DFT results

When the reaction WBr5(gas) + 5/2 CH3OH(gas) ⟶ W(solid) + 5/2 HCHO(gas) + 5 HBr(gas) is calculated with ωB97M-V with measured sublimation enthalpies (remark: this method missed its lab check), the ΔrH(298 K) is 2.31 eV.